Calculated properties

MgTeO4 (P2/c); r2SCAN meta-GGA; cell volume per atom: 11 A^3/atom
(0 0 1)-oriented MgSnO₃ surface (Cmcm, No. 63); r²SCAN+rVV10 (remark: from the mean of two faces 1.0 eV apart; about 0.5 eV more on a face of like energy; the crystal distorts in a learned potential); semilocal EA: 5.06 eV; ionization energy (IE) calculated with a semilocal XC functional: 7.90 eV
(101̄1)-oriented In₃GeO₆ surface (R3̄, No. 148); r2SCAN meta-GGA (remark: may be polar); specific surface energy: 0.8 J/m^2
ZnGaPbSb3 (Imm2); r²SCAN+rVV10; ΔH_f: 0.0 eV per atom
1T''-NbTe₂; r2SCAN meta-GGA; bulk modulus K: 32 GPa
Mg₈Sn₈Sb₁₅Te (C2, No. 5); HSEsol; ρ: 4.74 g/cc; decomposition energy (negative if stable): 62 meV atom⁻¹
(0 1 0)-oriented Sc₃MgPt₂ surface (Pmc2₁, No. 26); r2SCAN meta-GGA; E_vac − E_F: 3.5 eV
Sc3ZrBN3 (Pm-3m), (100) surface; RPBE; RPBE E_ad(CO): -2.804 eV
(112̄0)-oriented CdIn₄Sb₄S surface (R3m, No. 160); the study of adsorption in HSE06 (starting from r²SCAN+rVV10's structures); E_ad of O using HSE06: 1.49 eV
K₂AgAs (Cmcm, No. 63); HSE06 hybrid DFT; calculated VBM–CBM gap: 1.8 eV
Mn₂TiS₆ (P3̄m1, No. 164); r²SCAN+rVV10 (remark: the magnetic order is undecided); net magnetization: 0.7 μB per atom
Cu₂InAlSe₂S₂ (P1, No. 1); r2SCAN meta-GGA; modulus of elasticity in shear: 29 GPa; E-modulus: 77 GPa